First-principles data

Q: What does ωB97M-V/SMD//B3LYP-D4 with no outer waters give for the dication [Co(C3H4N2)(OH)(H2O)4]²⁺ in water (octahedral, singlet, ligand bound by 1 ring N, protonated at ring N; ligand, in any protonation state: imidazole)?
A: The Wiberg bond order from Co to the ligand's ring N is 0.48, the Wiberg bond order from Co to hydroxide is 0.61, the lowest Wiberg bond order from Co to water is 0.24 and the highest Wiberg bond order from Co to water is 0.33.